monoclinic Hg2Sn4S3Te3 (space group Pm)
functional: DFT (PBEsol)
mean distance from the Hg site to its 6 nearest neighbours: 3.233 Å

PbHgSeTe (space group P2/m)
functional: r2SCAN meta-GGA
mean distance from the Hg site to its 6 nearest neighbours: 3.042 Å

monoclinic HgPbSSe (space group P2/m)
functional: r2SCAN meta-GGA
mean distance from the Hg site to its 6 nearest neighbours: 2.931 Å

monoclinic HgSn4PbSe6 (space group P2/m)
functional: r2SCAN meta-GGA
mean distance from the Hg site to its 6 nearest neighbours: 2.995 Å

Pb2HgSn3S6 (space group C2/m)
functional: DFT (PBEsol)
mean distance from the Hg site to its 6 nearest neighbours: 2.834 Å

monoclinic ordered HgS0.25Se0.75 (space group C2/m)
functional: r2SCAN meta-GGA
mean distance from the Hg site to its 6 nearest neighbours: 2.850 Å

monoclinic Hg2Sn2SeTe3 (space group C2/m)
functional: DFT (PBEsol)
mean distance from the Hg site to its 6 nearest neighbours: 3.023 Å

Pb2HgSnTe4 (space group P2/m)
functional: r2SCAN meta-GGA
mean distance from the Hg site to its 6 nearest neighbours: 3.132 Å